{"formula": "ScNbO4", "sg": "P-4m2", "xc": "BLYP", "remark": "doubtful: it includes the strain energy of another functional's geometry", "formation energy [eV per atom]": -3.09}